According to PBE+D4, a (110)-oriented surface of ordered RbBr0.5I0.5 (#123) (10.6 Å thick) has an electron affinity (EA) of 1.6 eV.

At the DFT (LDA) level, a sheet of BiSbTe2Se (#160) (layer count 3) (remark: doubtful) shows an E_vac − E_VBM of 5.6 eV.

According to DFT-PBE, a (001)-oriented surface of B20-type MnGe (4.8 Å thick) has an avg. NN distance rNN of 2.467 Å, a film thickness measured between the outermost atomic centers of 3.158 Å and a minimum nearest-neighbour distance of 2.466 Å.

At the PBE+D3(BJ) level, a (010)-oriented surface of Ga3PAsSb (#8) (6.2 Å thick) (remark: doubtful: it includes the strain energy of another functional's geometry) shows a specific surface energy of 0.8 J m-2.